Computed values

| Crystal | Space group | Case | Method | Ionization potential [eV] |
|---|---|---|---|---|
| NaS2 | I-42d | (110) surface, 6.9 Å film | GGA-PBE | 5.3 |